{"compound": "Cu2 Sc1", "space_group": "P6/mmm, No. 191", "system": "external pressure of 3 GPa", "method": "WC", "density of states within about 0.2 eV of the Fermi level [states/eV per atom]": 0.722, "mean Fermi velocity [10⁵ m/s]": 4.477}